DFT results

Task: estimate the RPBE//rev-vdW-DF2 result for the dissociation of adsorbed Si$_{3}$H$_{8}$ into adsorbed SiH$_{3}$SiH$_{2}$ and SiH$_{3}$ on Si-terminated Mo$_{3}$Si(110) with 14.8 preadsorbed F atoms per nm² (A = 1.35 nm²) (remark: the layer has a lower arrangement that the search missed; the surface itself rearranges; counts from the reactant's rearranged layer; the top may be too high, as its layer is in a higher form than the reactant's; may include a further rebuilding of the surface; the barrier may be too low, as DFT didn't follow the whole path; an earlier saddle may be higher; it binds differently on the clean surface).
Answer: transition-state destabilization relative to the clean surface, both energies referenced to the gas (positive = less stable) 5.24 eV

Task: estimate the RPBE ΔSCF on r²SCAN+rVV10 geometries result for a C atom (in C2H5; bonded to 3 H and C; one of 2 alike) of reacted AlEt3 (split into C2H5Al (on Pt) and 2 × C2H5 (on Pt)) on clean Pt(111) (areal coverage of 0.94 per square nanometer) (remark: not checked against measurements; other products may be lower).
Answer: core-level C 1s binding-energy shift (relative to C bonded to 3 H and C in gaseous AlEt3, after adding the adsorbate-free surface's work function) -1.07 eV

Q: What does r²SCAN give for a Zn atom (bonded to 5 O; to 4 O without the defect; 2.95 Å from the defect) at interstitial H (charge -1; as a hydroxyl; nearest metals Ga at 2.4 Å, Ga at 2.6 Å, Zn at 2.6 Å, Ga at 2.7 Å and Zn at 2.9 Å) in amorphous Ga-Zn oxide (Ga:Zn = 5:1) (remark: such values missed their lab check; a learned potential made the glass; metals trap two of the electrons; includes a lasting rearrangement of the glass; the sign means little, as η is near 1)?
A: The C_Q(⁶⁷Zn) is -19.5 MHz and the asymmetry parameter of the nuclear quadrupole interaction is 0.92.

Task: estimate the optB88-vdW//rev-vdW-DF2 result for (CH3)2NNH2* → CH3N(CH2)NH2* + H* on Rh(111) at a MeCp precoverage of 1.9 nm⁻² (supercell area of 1.57 nm²) (remark: the same calculation in rev-vdW-DF2 missed its lab check on clean surfaces' barriers).
Answer: activation energy from the adsorbed reactant 0.82 eV